DFT results

Cr2O5 (Cmcm) was studied in r²SCAN+U+rVV10, where its formation enthalpy equals -1.65 eV/atom.
A F atom occupying an O lattice site complexed with a vacant Ge site (F_O–Vac_Ge) in α-quartz GeO₂ (P3₁21, no. 152) was studied in PBE0 (remark: F_O–v_Ge(+1) can rearrange into a lower defect; F_O–v_Ge can rearrange into a lower defect), where its (+/0) donor level above the valence band equals 3.17 eV.
The (111) face of SnNi₂Mg (Fm3̄m, no. 225) (outermost layer a half-occupied layer of Mg, subsurface Ni) was studied in r²SCAN, where its Δz of surface Mg (positive away from the slab center) equals -0.07 Å.
Within r²SCAN+rVV10, the (110) face of ordered MgTe₀.₇₅S₀.₂₅ (Pmn2₁, no. 31) (outermost layer Te, subsurface Mg and Te) is found to have an azimuthally averaged tensile surface stress of 0.4 N/m.
A W atom occupying a Nb lattice site (W_Nb) in Nb₂P₄O₁₅ (P2₁, no. 4) (Wyck. 2a, frac. coords. 0.22 0.98 0.9) was studied in r²SCAN with HSE06 band edges (remark: further charges may be stable; Its formation energy is below zero at every Fermi level, so either the crystal takes up this defect in bulk, or a competing phase that would limit it isn't listed), where its number of unpaired spins in charge state +1 equals 0.00 and its number of unpaired spins in charge state 0 equals 1.
Within r²SCAN+rVV10, the (101̄2) face of AlK₃Cs₆Sb₄ (P6₃/mmc, no. 194) (outermost layer a half-occupied layer of Cs, subsurface Sb, 2 K, Cs, 2 Cs, K, Al, 2 Cs, 2 Sb and 2 Sb, from the bulk band edges) is found to have a VBM depth below vacuum of 2.23 eV.
Within r²SCAN, a neutral vacant Ba site (Vac_Ba) in Ti₂Ba₃O₇ (Fmm2, no. 42) (Ba-rich chemical potential, lattice site 8c, frac. coords. [0, 0.18, 0.0]) is found to have an E_f (unrelaxed) of 9.67 eV and a net moment change of 2 μB.
Within r²SCAN, a neutral vacant Y site (Vac_Y) in rock-salt YN (Fm3̄m, no. 225) (yttrium chemical potential at its upper limit) is found to have an E_f (unrelaxed) of 10.79 eV.